Calculated properties

With vdW-DF-cx, we obtain for the (11-20) surface plane of Al2NiTi in P3m1, trigonal (5.6-Å-thick slab) a DOS near E_F (about ±0.2 eV) of 0.701 states/eV per atom.